Relaxed structures from a DFT study of Al on Si's site near the interface of Si4O5N2 on Si(001)

They can include metastable forms and reference structures, such as a clean host or a free molecule. Learned potentials proposed many of the starting structures, and made any amorphous part.

A periodic cell (AlH6N22O54Si153, net moment 1 μB), relaxed in r2SCAN:
236
Lattice="11.5491 0 0 0 11.5491 0 -0.5436 -0.5228 28.8671" pbc="T T T"
O 10.917 7.336 0.199
O 0.387 11.358 0.339
O 3.303 11.334 0.355
Si 10.289 11.449 0.48
Si 2.199 3.48 0.611
Si 9.284 3.872 0.618
O 5.172 6.035 0.611
Si 4.95 11.271 0.622
Si 4.575 7.54 0.656
Si 5.222 3.295 0.823
Si 9.467 7.449 1.01
Si 2.268 7.566 1.006
Si 1.84 11.354 1.135
Si 9.535 1.799 1.839
O 5.552 8.091 1.844
Si 1.771 5.488 1.998
Si 9.529 9.591 1.956
Si 5.471 5.245 2.054
Si 5.49 1.472 2.153
Si 1.843 1.822 2.279
Si 9.334 5.54 2.279
Si 5.526 9.675 2.302
Si 1.809 9.399 2.38
Si 7.578 1.715 3.29
Si 11.34 1.857 3.417
Si 11.389 5.555 3.418
Si 7.608 9.664 3.404
Si 3.619 5.547 3.491
Si 7.362 5.625 3.461
Si 11.32 9.465 3.503
Si 3.703 1.712 3.651
Si 3.67 9.562 3.744
Si 7.478 7.629 4.731
Si 7.571 -0.066 4.845
Si 7.483 3.653 4.752
Si 11.347 7.499 4.806
Si 11.355 11.445 4.793
Si 3.689 3.687 4.924
Si 11.366 3.708 4.866
Si 3.686 7.5 4.873
Si 3.641 11.433 5.073
Si 9.4 7.537 6.138
Si 9.469 -0.107 6.205
Si 1.734 3.68 6.239
Si 5.632 3.67 6.227
Si 9.406 3.7 6.17
Si 1.723 7.536 6.183
Si 5.62 7.561 6.197
Si 5.651 11.419 6.244
Si 1.657 -0.114 6.261
Si 9.412 5.631 7.541
Si 1.703 9.472 7.54
Si 9.439 9.477 7.517
Si 1.715 1.781 7.619
Si 5.612 1.766 7.605
Si 9.447 1.794 7.579
Si 1.734 5.629 7.576
Si 5.634 5.626 7.558
Si 5.603 9.478 7.571
Si 3.668 1.752 8.93
Si 7.527 1.758 8.948
Si 3.685 5.633 8.917
Si 7.525 5.631 8.948
Si 11.345 5.633 8.926
Si 3.636 9.495 8.883
Si 7.531 9.485 8.916
Si 11.35 9.484 8.908
Si 11.356 1.779 8.964
Si -0.18 -0.162 10.314
Si 3.649 -0.168 10.291
Si 7.516 -0.162 10.322
Si -0.182 3.698 10.295
Si 3.672 3.679 10.263
Si 7.512 3.683 10.275
Si -0.18 7.585 10.273
Si 3.65 7.592 10.258
Si 7.524 7.578 10.282
Si 9.428 3.645 11.616
Si 1.762 3.659 11.639
Si 5.589 3.687 11.628
Si 9.456 7.604 11.629
Si 5.575 7.658 11.611
Si 1.754 -0.173 11.693
Si 5.558 -0.162 11.665
Si 9.448 -0.158 11.682
Si 1.739 7.557 11.657
Si 9.473 5.613 12.842
Si 5.528 5.695 12.849
Si 5.556 1.76 13.015
Si 1.746 5.587 12.965
Si 1.738 1.755 13.06
Si 9.436 1.759 13.052
Si 1.798 9.457 13.079
Si 5.608 9.52 13.111
Si 9.441 9.491 13.073
Si 7.508 5.776 14.043
Si -0.223 5.432 14.252
Si 3.686 5.674 14.311
Si -0.193 1.704 14.441
Si 7.474 1.725 14.38
Si 3.667 1.81 14.436
Si -0.159 9.41 14.395
Si 3.706 9.456 14.529
Si 7.549 9.621 14.515
Si 7.323 3.86 15.285
Si -0.134 7.357 15.528
Si 7.524 7.546 15.594
Si 3.603 3.806 15.744
Si -0.19 -0.248 15.799
Si 3.727 -0.104 15.814
Si -0.273 3.607 15.837
Si 3.729 7.472 15.878
Si 7.611 -0.018 16.052
Si 9.059 3.855 16.756
Si 5.614 4.446 16.795
Si 9.481 7.076 16.783
Si 1.676 6.875 16.93
Si 1.738 0.172 17.02
H 1.716 1.671 17.016
Si 5.777 6.798 16.957
Si 1.695 4.368 17.067
Si 5.569 -0.048 17.313
N 9.285 5.421 17.419
Si 9.674 -0.057 17.463
O 8.289 2.749 17.771
O 1.361 7.84 18.225
O 5.357 10.103 18.206
O 6.03 3.951 18.337
N 5.633 1.34 18.421
N 9.769 7.629 18.414
O 9.453 10.223 18.448
O 10.248 1.102 18.499
O 1.98 3.704 18.544
O 6.287 6.961 18.51
Si 6.885 2.592 18.601
Si 9.701 6.002 18.958
Si 1.836 -0.059 19.357
Si 9.376 8.931 19.423
O 11.136 5.446 19.465
N 3.551 -0.113 19.606
O 3.409 8.658 19.553
Si 4.422 9.93 19.554
Si 1.8 8.369 19.686
Si 4.526 1.312 19.793
N 1.037 1.483 19.936
Si 7.136 7.05 19.898
Si 10.857 1.318 20.011
Si 1.915 3.034 20.029
N 7.789 8.657 20.014
N 1.174 9.985 20.034
O 7.378 2.315 20.102
N 8.489 5.922 20.133
N 3.477 2.519 20.566
O 1.357 7.099 20.677
O 7.546 -0.307 20.79
O 10.103 2.506 20.814
Si 0.444 5.699 20.832
O 10.364 9.025 20.756
O 5.405 9.694 20.813
O 10.6 -0.007 20.893
H 6.134 6.819 20.938
O 1.32 4.287 20.968
Si 7.011 9.738 21.073
Si 7.031 1.176 21.229
Si -0.106 10.193 21.173
N 5.352 1.14 21.339
Si 9.023 5.649 21.747
N 10.757 5.876 22.045
H 2.879 0.532 22.084
Si 3.871 1.609 22.077
Si 9.244 2.664 22.213
O 8.623 4.153 22.209
O 7.979 1.656 22.438
O 8.104 6.709 22.553
O 7.326 9.279 22.606
O 0.562 10.354 22.646
Si 7.244 7.825 23.332
O 10.215 2.387 23.445
O 5.657 7.442 23.371
O 3.96 2.045 23.645
Si 10.978 6.152 23.747
H 1.177 4.633 23.829
O 10.813 7.728 24.132
Si 1.012 10.892 24.144
N 0.891 5.473 24.317
O 3.261 8.139 24.319
O 2.52 -0.057 24.36
H 7.12 4.355 24.383
O 9.639 5.522 24.439
O 0.035 0.527 24.58
Si 4.722 7.529 24.69
Si 3.586 1.042 24.918
Si 10.488 1.677 24.878
N 7.847 7.755 24.932
N 0.893 9.497 25.116
N 7.128 4.963 25.19
Si 8.412 6.09 25.335
O 4.918 0.267 25.423
O 4.618 6.045 25.376
Si 10.924 8.771 25.379
O 9.793 9.921 25.426
O 9.183 0.92 25.509
Si 2.222 8.534 25.527
N 5.394 8.625 25.838
O 10.973 2.8 25.857
Si 1.358 5.585 25.992
Si 7.077 8.839 26.048
N 7.279 10.56 26.033
O 3.055 1.96 26.138
Si 5.746 5.162 26.174
O 1.872 7.111 26.197
Si 8.909 11.044 26.207
O 2.5 4.493 26.405
O 2.976 9.421 26.644
Si 5.941 -0.072 26.652
N 5.109 3.69 26.804
O 10.894 8 26.792
Si 3.408 3.302 27.013
N 0.063 5.357 27.041
N 8.909 6.188 26.954
Si 4.459 9.115 27.174
O 6.492 1.307 27.303
Al -0.389 3.597 27.351
O 6.309 6.053 27.426
Si 10.51 6.548 27.451
O 7.468 8.397 27.571
O 9.248 -0.476 27.811
Si 6.103 2.769 27.918
Si 7.651 6.806 27.945
N 5.106 10.552 27.894
O 0.759 2.637 28.214
O 4.361 7.912 28.236
O 7.463 3.451 28.459
H 1.225 7.337 28.523
O 9.976 3.683 28.583
N 3.223 2.995 28.744

A periodic cell (AlH6N22O54Si153, charge -1), relaxed in r2SCAN:
236
Lattice="11.5491 0 0 0 11.5491 0 -0.5436 -0.5228 28.8671" pbc="T T T"
Si 2.038 3.804 0.248
O 10.929 7.302 0.158
O 0.382 11.259 0.355
O 3.258 11.27 0.385
Si 10.291 11.383 0.535
Si 9.345 3.77 0.561
O 5.21 6.05 0.576
Si 4.58 7.539 0.646
Si 4.91 11.261 0.647
Si 5.103 3.326 0.743
Si 9.486 7.413 0.994
Si 2.281 7.496 1.026
O 1.65 2.444 1.061
Si 1.812 11.161 1.205
O 5.553 8.087 1.833
Si 9.505 1.738 1.856
Si 5.463 5.229 2.015
Si 1.804 5.458 2.027
Si 9.536 9.536 1.975
Si 5.399 1.509 2.099
Si 9.385 5.47 2.204
Si 5.525 9.669 2.3
Si 1.7 1.545 2.419
Si 1.805 9.26 2.422
Si 7.511 1.696 3.26
Si 11.401 5.524 3.417
Si 7.392 5.574 3.397
Si 7.603 9.624 3.407
Si 11.231 1.771 3.53
Si 3.646 5.559 3.497
Si 11.313 9.397 3.538
Si 3.656 1.728 3.654
Si 3.68 9.539 3.755
Si 7.474 3.629 4.732
Si 7.481 7.574 4.706
Si 7.537 -0.088 4.827
Si 11.332 7.443 4.83
Si 3.682 3.694 4.921
Si 11.348 3.683 4.876
Si 3.696 7.491 4.891
Si 11.309 11.367 4.853
Si 3.617 11.43 5.058
Si 9.383 7.499 6.149
Si 1.725 3.67 6.241
Si 5.626 3.659 6.221
Si 9.387 3.685 6.175
Si 1.722 7.51 6.192
Si 5.633 7.53 6.201
Si 5.627 11.395 6.238
Si 9.419 11.399 6.229
Si 1.647 11.408 6.272
Si 1.696 9.448 7.547
Si 9.407 9.44 7.534
Si 5.61 1.749 7.595
Si 1.71 1.765 7.616
Si 9.435 1.772 7.577
Si 1.728 5.61 7.587
Si 5.635 5.605 7.567
Si 9.391 5.606 7.559
Si 5.601 9.455 7.568
Si 3.666 1.738 8.924
Si 7.519 1.743 8.949
Si 3.682 5.617 8.925
Si 11.336 5.618 8.932
Si 3.633 9.474 8.883
Si 7.513 9.465 8.935
Si 11.338 9.469 8.908
Si 11.35 1.766 8.961
Si 7.514 5.614 8.969
Si -0.185 -0.174 10.314
Si 3.65 -0.183 10.287
Si 7.513 -0.174 10.328
Si -0.186 3.682 10.297
Si 3.674 3.662 10.265
Si 7.51 3.664 10.284
Si -0.187 7.574 10.279
Si 3.648 7.58 10.266
Si 7.514 7.564 10.303
Si 1.762 3.648 11.637
Si 9.428 3.634 11.62
Si 5.588 3.673 11.633
Si 5.568 7.65 11.624
Si 9.454 7.599 11.638
Si 1.755 -0.18 11.689
Si 5.555 -0.17 11.668
Si 9.448 -0.163 11.687
Si 1.735 7.552 11.663
Si 9.474 5.605 12.843
Si 5.53 5.683 12.851
Si 5.56 1.75 13.02
Si 1.751 5.577 12.964
Si 1.742 1.748 13.061
Si 9.439 1.754 13.058
Si 1.796 9.458 13.086
Si 5.61 9.518 13.119
Si 9.445 9.49 13.082
Si 7.51 5.772 14.041
Si -0.218 5.433 14.247
Si 3.691 5.664 14.31
Si -0.187 1.707 14.441
Si 7.479 1.722 14.384
Si 3.673 1.808 14.437
Si -0.157 9.423 14.41
Si 3.709 9.457 14.531
Si 7.555 9.626 14.521
Si 7.33 3.858 15.285
Si -0.124 7.359 15.523
Si 7.53 7.547 15.589
Si -0.182 -0.228 15.82
Si 3.743 -0.1 15.817
Si -0.261 3.612 15.834
Si 3.615 3.802 15.751
Si 3.739 7.468 15.867
Si 7.634 -0.011 16.063
Si 9.073 3.861 16.743
Si 5.628 4.448 16.8
Si 9.489 7.08 16.77
Si 1.691 6.87 16.914
Si 1.757 0.196 17.018
H 1.739 1.694 17.012
Si 5.784 6.801 16.951
Si 1.706 4.368 17.063
Si 5.593 -0.035 17.308
N 9.288 5.427 17.412
Si 9.692 -0.022 17.498
O 8.313 2.755 17.766
O 1.393 7.846 18.207
O 5.38 10.117 18.205
O 6.056 3.962 18.346
N 5.664 1.354 18.42
N 9.779 7.634 18.402
O 1.985 3.71 18.548
O 6.289 6.985 18.506
O 9.491 10.235 18.457
O 10.24 1.123 18.573
Si 6.915 2.606 18.603
Si 9.703 6.009 18.947
Si 1.857 -0.042 19.347
Si 9.399 8.934 19.414
O 11.138 5.447 19.452
N 3.574 -0.096 19.604
O 3.438 8.671 19.556
Si 4.446 9.948 19.551
Si 1.827 8.378 19.663
Si 4.554 1.329 19.784
Si 7.142 7.076 19.889
N 1.056 1.49 19.958
Si 1.93 3.045 20.033
N 7.809 8.68 20.004
N 1.194 9.991 19.996
Si 10.879 1.32 20.078
O 7.426 2.34 20.103
N 8.487 5.939 20.122
N 3.498 2.534 20.56
O 1.374 7.109 20.654
O 10.396 9.01 20.742
O 7.585 -0.274 20.782
Si 0.449 5.718 20.813
O 5.435 9.727 20.809
O 10.635 -0.024 20.934
H 6.142 6.853 20.932
O 10.172 2.491 20.954
O 1.329 4.305 20.966
Si 7.043 9.773 21.061
Si 7.074 1.208 21.233
Si -0.067 10.169 21.156
N 5.391 1.17 21.326
Si 9.021 5.681 21.738
N 10.754 5.924 22.012
H 2.929 0.531 22.073
Si 3.906 1.621 22.063
O 8.626 4.186 22.209
Si 9.266 2.707 22.317
O 8.006 1.676 22.465
O 8.106 6.752 22.537
O 7.365 9.327 22.594
O 0.652 10.285 22.604
Si 7.261 7.878 23.323
O 5.667 7.523 23.353
O 4 2.058 23.624
O 10.141 2.556 23.646
H 1.243 4.772 23.709
Si 10.98 6.232 23.706
O 10.802 7.805 24.099
Si 1.023 10.899 24.092
N 0.91 5.57 24.235
O 2.51 -0.014 24.338
H 7.148 4.405 24.33
O 3.27 8.199 24.308
O -0.026 0.517 24.377
O 9.657 5.587 24.41
Si 4.734 7.592 24.677
Si 3.599 1.063 24.895
N 7.859 7.808 24.922
Si 10.58 1.697 24.961
N 7.144 5.021 25.13
N 0.892 9.546 25.116
O 4.639 6.096 25.334
Si 8.424 6.14 25.307
O 4.91 0.273 25.426
Si 10.919 8.825 25.37
O 9.792 9.977 25.437
Si 2.227 8.584 25.518
O 9.283 0.982 25.656
N 5.404 8.67 25.84
Si 1.361 5.642 25.911
O -0.204 2.626 25.982
N 7.29 10.611 26.049
O 3.062 2.015 26.077
Si 5.77 5.207 26.123
Si 7.087 8.886 26.052
O 1.873 7.159 26.174
Si 8.926 -0.468 26.27
O 2.518 4.549 26.26
O 2.983 9.463 26.634
Si 5.929 -0.046 26.672
N 5.144 3.731 26.732
O 10.886 8.036 26.77
Si 3.439 3.381 26.905
N 0.036 5.391 26.916
N 8.907 6.211 26.927
Si 4.458 9.143 27.182
O 6.472 1.342 27.298
Al -0.178 3.62 27.4
O 6.319 6.088 27.384
Si 10.51 6.572 27.403
O 7.482 8.423 27.566
Si 6.087 2.811 27.911
Si 7.659 6.828 27.932
N 5.09 10.577 27.91
O 9.232 11.026 27.869
O 4.343 7.924 28.223
O 10.033 3.338 28.445
O 7.464 3.452 28.477
H 1.222 7.266 28.545
N 3.153 3.117 28.595

A periodic cell (AlH6N22O54Si153, charge -1), relaxed in r2SCAN:
236
Lattice="11.5491 0 0 0 11.5491 0 -0.5436 -0.5228 28.8671" pbc="T T T"
O 10.922 7.334 0.2
O 3.308 11.326 0.335
O 0.395 11.354 0.321
Si 10.3 11.442 0.487
Si 2.205 3.484 0.622
Si 9.293 3.866 0.626
O 5.177 6.036 0.607
Si 4.95 11.262 0.629
Si 4.575 7.538 0.661
Si 5.227 3.296 0.835
Si 9.475 7.448 1.02
Si 2.27 7.565 1.015
Si 1.848 11.348 1.132
Si 9.546 1.793 1.831
O 5.552 8.084 1.849
Si 1.776 5.485 1.989
Si 9.542 9.59 1.954
Si 5.49 1.464 2.146
Si 5.475 5.245 2.054
Si 1.854 1.812 2.262
Si 9.34 5.533 2.277
Si 5.53 9.674 2.295
Si 1.817 9.408 2.373
Si 7.583 1.712 3.283
Si 11.352 1.853 3.414
Si 11.397 5.558 3.421
Si 7.614 9.66 3.398
Si 3.624 5.555 3.492
Si 7.366 5.628 3.46
Si 11.333 9.456 3.507
Si 3.706 1.712 3.651
Si 3.68 9.563 3.743
Si 7.489 3.65 4.745
Si 7.482 7.628 4.73
Si 7.574 -0.068 4.837
Si 11.35 7.497 4.807
Si 11.361 11.445 4.785
Si 3.696 3.687 4.915
Si 11.374 3.703 4.856
Si 3.689 7.505 4.871
Si 3.644 11.437 5.067
Si 9.405 7.534 6.14
Si 9.476 -0.111 6.199
Si 1.741 3.68 6.235
Si 5.636 3.67 6.223
Si 9.412 3.698 6.165
Si 1.727 7.535 6.185
Si 5.623 7.561 6.198
Si 5.654 11.416 6.24
Si 1.663 11.431 6.258
Si 9.415 5.628 7.541
Si 1.704 9.472 7.54
Si 9.441 9.475 7.517
Si 1.719 1.78 7.614
Si 5.618 1.764 7.601
Si 9.451 1.791 7.573
Si 1.739 5.627 7.575
Si 5.642 5.625 7.557
Si 5.607 9.477 7.571
Si 3.672 1.75 8.927
Si 7.532 1.756 8.946
Si 3.691 5.631 8.916
Si 11.35 5.629 8.926
Si 3.638 9.494 8.883
Si 7.535 9.484 8.917
Si 11.354 9.482 8.909
Si 11.361 1.778 8.962
Si 7.529 5.628 8.95
Si -0.178 -0.163 10.315
Si 3.653 -0.169 10.291
Si 7.52 -0.163 10.323
Si -0.179 3.695 10.296
Si 3.679 3.676 10.263
Si 7.518 3.679 10.277
Si -0.177 7.583 10.275
Si 3.655 7.591 10.258
Si 7.529 7.577 10.285
Si 9.433 3.642 11.619
Si 1.767 3.656 11.639
Si 5.593 3.684 11.63
Si 9.46 7.601 11.631
Si 5.579 7.656 11.611
Si 1.758 -0.173 11.693
Si 5.561 -0.163 11.666
Si 9.452 -0.158 11.685
Si 1.743 7.554 11.656
Si 9.477 5.61 12.846
Si 5.534 5.693 12.851
Si 5.56 1.757 13.018
Si 1.751 5.583 12.967
Si 1.741 1.753 13.063
Si 9.439 1.758 13.057
Si 1.801 9.455 13.079
Si 5.612 9.518 13.113
Si 9.445 9.489 13.075
Si 7.513 5.773 14.046
Si -0.218 5.43 14.253
Si 3.691 5.671 14.312
Si -0.189 1.703 14.443
Si 7.477 1.724 14.384
Si 3.671 1.808 14.438
Si -0.154 9.409 14.395
Si 3.709 9.453 14.529
Si 7.553 9.618 14.517
Si 7.328 3.858 15.29
Si -0.13 7.356 15.53
Si 7.529 7.544 15.597
Si 3.607 3.804 15.747
Si -0.187 -0.25 15.802
Si 3.731 -0.107 15.816
Si -0.269 3.605 15.84
Si 3.733 7.469 15.88
Si 7.615 -0.02 16.055
Si 9.063 3.854 16.757
Si 5.617 4.444 16.798
Si 9.486 7.076 16.785
Si 1.681 6.873 16.929
Si 1.741 0.17 17.021
H 1.72 1.669 17.026
Si 5.781 6.795 16.958
Si 1.699 4.366 17.067
Si 5.573 -0.049 17.313
N 9.29 5.421 17.423
Si 9.677 -0.059 17.464
O 8.294 2.75 17.778
O 1.367 7.836 18.229
O 5.361 10.102 18.212
O 6.032 3.949 18.343
N 5.637 1.338 18.424
N 9.775 7.628 18.419
O 10.252 1.1 18.503
O 1.984 3.704 18.549
O 6.291 6.959 18.514
O 9.458 10.223 18.454
Si 6.888 2.592 18.602
Si 9.707 6.001 18.96
Si 1.839 -0.061 19.356
Si 9.381 8.929 19.426
O 11.14 5.444 19.47
N 3.554 -0.115 19.611
O 3.414 8.657 19.559
Si 4.426 9.93 19.557
Si 1.804 8.367 19.688
Si 4.53 1.311 19.795
N 1.041 1.482 19.94
Si 7.141 7.048 19.9
Si 10.861 1.316 20.014
Si 1.919 3.033 20.031
N 7.794 8.656 20.017
N 1.178 9.983 20.036
O 7.381 2.313 20.105
N 8.494 5.92 20.136
N 3.481 2.518 20.569
O 1.362 7.098 20.681
O 7.55 -0.309 20.793
O 10.106 2.504 20.818
Si 0.448 5.698 20.837
O 10.368 9.025 20.761
O 5.41 9.693 20.817
O 10.604 -0.008 20.897
H 6.14 6.817 20.941
O 1.324 4.286 20.972
Si 7.016 9.736 21.077
Si 7.035 1.174 21.231
Si -0.1 10.192 21.177
N 5.356 1.138 21.341
Si 9.028 5.649 21.752
N 10.761 5.875 22.048
H 2.883 0.528 22.085
Si 3.875 1.606 22.08
Si 9.248 2.663 22.218
O 8.628 4.152 22.21
O 7.982 1.655 22.44
O 8.107 6.711 22.551
O 7.33 9.278 22.609
O 0.57 10.356 22.647
Si 7.249 7.824 23.337
O 10.217 2.384 23.449
O 5.662 7.44 23.372
O 3.965 2.043 23.645
H 1.16 4.615 23.84
Si 10.983 6.152 23.753
O 10.822 7.728 24.132
Si 1.019 10.892 24.149
N 0.896 5.469 24.316
O 3.268 8.135 24.317
O 2.526 -0.054 24.361
H 7.129 4.349 24.39
O 9.639 5.524 24.437
O 0.041 0.528 24.58
Si 4.729 7.526 24.695
Si 3.593 1.044 24.925
Si 10.492 1.675 24.885
N 7.853 7.755 24.934
N 0.9 9.495 25.115
N 7.132 4.964 25.191
Si 8.415 6.089 25.341
O 4.925 0.266 25.422
O 4.625 6.041 25.376
Si 10.93 8.77 25.383
O 9.8 9.922 25.425
O 9.189 0.916 25.511
Si 2.23 8.531 25.526
N 5.399 8.622 25.84
O 10.979 2.803 25.857
Si 1.364 5.58 25.994
N 7.284 10.559 26.032
O 3.06 1.963 26.139
Si 7.081 8.839 26.053
Si 5.751 5.157 26.18
O 1.876 7.108 26.19
Si 8.914 11.04 26.216
O 2.508 4.491 26.401
O 2.985 9.419 26.639
Si 5.944 -0.074 26.659
N 5.116 3.687 26.807
O 10.9 7.997 26.792
Si 3.412 3.302 27.027
N 0.067 5.356 27.037
N 8.915 6.189 26.955
Si 4.465 9.113 27.18
O 6.494 1.307 27.303
Al -0.381 3.594 27.358
O 6.318 6.055 27.424
Si 10.516 6.546 27.456
O 7.476 8.396 27.572
O 9.251 -0.484 27.814
Si 6.107 2.767 27.932
N 5.113 10.548 27.894
Si 7.659 6.805 27.954
O 0.777 2.643 28.21
O 4.364 7.904 28.233
O 7.472 3.447 28.459
H 1.234 7.331 28.527
O 9.977 3.683 28.576
N 3.23 2.998 28.747

A periodic cell (AlH6N22O54Si153, charge -1), relaxed in r2SCAN:
236
Lattice="11.5491 0 0 0 11.5491 0 -0.5436 -0.5228 28.8671" pbc="T T T"
O 10.898 7.35 0.197
Si 9.574 3.861 0.295
O 0.412 11.341 0.32
O 3.302 11.314 0.351
Si 2.171 3.264 0.452
Si 10.317 11.463 0.472
O 5.016 6.029 0.602
Si 4.947 11.252 0.626
Si 4.532 7.571 0.672
Si 5.215 3.278 0.782
O 1.721 4.727 1.014
Si 9.457 7.458 1.034
Si 2.253 7.769 1.077
Si 1.847 11.381 1.154
Si 9.618 1.877 1.745
O 5.561 8.07 1.839
Si 9.541 9.614 1.946
Si 5.405 5.231 2.023
Si 5.531 1.47 2.117
Si 9.397 5.447 2.13
Si 1.731 5.821 2.217
Si 1.884 1.829 2.268
Si 5.544 9.664 2.288
Si 1.813 9.528 2.473
Si 7.638 1.738 3.223
Si 7.398 5.588 3.341
Si 11.371 1.9 3.389
Si 7.624 9.666 3.391
Si 11.312 5.649 3.495
Si 11.303 9.508 3.536
Si 3.752 1.738 3.63
Si 3.651 5.603 3.569
Si 3.718 9.598 3.772
Si 7.502 3.662 4.705
Si 7.505 7.598 4.67
Si 7.597 -0.038 4.803
Si 11.358 -0.045 4.789
Si 3.707 3.697 4.929
Si 11.379 3.739 4.855
Si 3.713 7.551 4.916
Si 11.313 7.569 4.864
Si 3.676 -0.067 5.075
Si 1.676 -0.087 6.247
Si 5.689 -0.096 6.234
Si 9.475 -0.075 6.199
Si 1.745 3.7 6.237
Si 5.662 3.686 6.211
Si 9.412 3.719 6.154
Si 1.727 7.563 6.198
Si 5.668 7.575 6.191
Si 9.373 7.568 6.165
Si 9.416 5.644 7.54
Si 1.712 9.505 7.538
Si 9.43 9.513 7.525
Si 1.725 1.8 7.616
Si 5.639 1.791 7.603
Si 9.447 1.821 7.577
Si 1.746 5.646 7.576
Si 5.659 5.639 7.55
Si 5.64 9.502 7.555
Si 3.684 1.77 8.921
Si 3.704 5.647 8.909
Si 11.354 5.644 8.923
Si 3.659 9.513 8.864
Si 7.539 9.517 8.933
Si 11.356 9.504 8.903
Si 7.54 1.781 8.96
Si 11.363 1.796 8.959
Si 7.536 5.642 8.955
Si 3.665 7.61 10.246
Si 3.665 -0.154 10.282
Si -0.176 -0.146 10.313
Si 7.523 -0.137 10.337
Si -0.174 3.711 10.296
Si 3.687 3.693 10.261
Si 7.523 3.701 10.29
Si -0.172 7.6 10.267
Si 7.535 7.596 10.283
Si 1.773 3.669 11.636
Si 5.595 3.699 11.636
Si 9.44 3.657 11.624
Si 1.751 7.567 11.646
Si 9.467 7.614 11.627
Si 5.583 7.67 11.608
Si 1.766 -0.163 11.684
Si 5.562 -0.147 11.672
Si 9.459 -0.144 11.69
Si 9.483 5.626 12.847
Si 5.535 5.709 12.853
Si 5.559 1.77 13.023
Si 1.756 5.598 12.962
Si 1.747 1.762 13.058
Si 9.444 1.771 13.06
Si 1.805 9.464 13.072
Si 5.614 9.528 13.112
Si 9.45 9.498 13.073
Si 7.516 5.784 14.044
Si -0.212 5.443 14.252
Si 3.692 5.681 14.315
Si -0.183 1.709 14.441
Si 7.48 1.729 14.383
Si 3.67 1.814 14.441
Si -0.15 9.414 14.392
Si 3.71 9.456 14.526
Si 7.557 9.62 14.513
Si 7.329 3.865 15.284
Si -0.128 7.364 15.535
Si 7.53 7.549 15.601
Si 3.606 3.811 15.748
Si -0.189 -0.248 15.798
Si 3.724 -0.107 15.814
Si -0.264 3.612 15.834
Si 3.731 7.476 15.886
Si 7.616 -0.023 16.048
Si 9.067 3.856 16.748
Si 5.62 4.442 16.797
Si 9.487 7.076 16.789
Si 1.678 6.879 16.939
Si 1.736 0.157 17.026
H 1.72 1.656 17.042
Si 5.781 6.794 16.958
Si 1.698 4.373 17.067
Si 5.573 -0.063 17.3
N 9.293 5.419 17.423
Si 9.671 -0.067 17.46
O 8.299 2.745 17.763
O 1.353 7.835 18.243
O 5.361 10.091 18.204
O 6.039 3.94 18.34
N 5.637 1.332 18.401
N 9.771 7.622 18.426
O 10.248 1.095 18.494
O 1.975 3.698 18.544
O 6.29 6.948 18.515
O 9.45 10.215 18.453
Si 6.895 2.579 18.587
Si 9.705 5.993 18.963
Si 1.833 -0.076 19.363
Si 9.373 8.924 19.43
O 11.139 5.437 19.474
Si 4.422 9.918 19.548
N 3.552 -0.125 19.592
O 3.405 8.649 19.558
Si 1.796 8.358 19.704
Si 4.531 1.301 19.767
N 1.037 1.472 19.937
Si 7.139 7.03 19.902
Si 10.857 1.311 20.005
Si 1.917 3.022 20.024
N 7.789 8.638 20.022
O 7.396 2.28 20.083
N 8.491 5.901 20.138
N 1.178 9.976 20.071
N 3.48 2.502 20.548
O 1.355 7.084 20.694
O 7.552 -0.338 20.804
O 10.108 2.5 20.812
Si 0.443 5.68 20.844
O 10.357 9.022 20.767
O 5.401 9.679 20.811
O 10.59 -0.013 20.883
H 6.134 6.798 20.939
O 1.324 4.271 20.97
Si 7.005 9.712 21.083
Si 7.039 1.152 21.217
Si -0.119 10.192 21.193
N 5.359 1.122 21.31
Si 9.018 5.624 21.755
Si 3.876 1.578 22.048
H 2.884 0.5 22.055
N 10.753 5.84 22.056
Si 9.253 2.639 22.217
O 8.627 4.127 22.221
O 7.981 1.638 22.428
O 8.088 6.681 22.554
O 7.302 9.242 22.615
O 0.502 10.378 22.682
Si 7.221 7.787 23.342
O 10.233 2.331 23.436
O 5.632 7.404 23.378
O 3.977 2 23.61
Si 10.962 6.113 23.762
H 1.06 4.513 23.922
O 10.815 7.699 24.103
Si 0.987 10.881 24.184
O 2.515 -0.101 24.332
O 3.217 8.068 24.339
H 7.103 4.326 24.392
N 0.84 5.396 24.369
O 9.612 5.508 24.449
O 0.056 0.541 24.681
Si 4.694 7.49 24.699
Si 3.587 0.999 24.88
Si 10.443 1.656 24.904
N 7.826 7.722 24.942
N 0.87 9.462 25.126
N 7.105 4.946 25.189
O 4.914 0.234 25.408
O 4.597 6.012 25.391
Si 8.388 6.06 25.354
Si 10.9 8.73 25.362
O 9.77 9.878 25.405
O 9.133 0.856 25.456
Si 2.179 8.466 25.548
N 5.365 8.601 25.828
O 10.767 2.825 25.9
N 7.26 10.521 26.04
O 3.028 1.945 26.051
Si 1.293 5.502 26.055
Si 7.047 8.806 26.054
Si 5.73 5.133 26.183
O 1.792 7.047 26.217
Si 8.892 10.998 26.202
O 2.475 4.446 26.433
Si 5.924 -0.101 26.654
O 2.941 9.359 26.652
N 5.117 3.646 26.778
O 10.856 7.931 26.755
Si 3.421 3.245 26.967
N 8.874 6.137 26.981
N -0.003 5.26 27.119
Si 4.434 9.091 27.172
O 6.474 1.273 27.306
O 6.284 6.01 27.45
Al 10.983 3.503 27.468
Si 10.478 6.507 27.467
O 7.436 8.361 27.571
O 9.269 -0.503 27.79
Si 6.162 2.766 27.903
N 5.08 10.527 27.881
Si 7.62 6.778 27.976
O 0.607 2.404 28.148
O 4.364 7.88 28.222
O 7.588 3.422 28.296
N 3.219 2.821 28.645
H 1.151 7.429 28.595
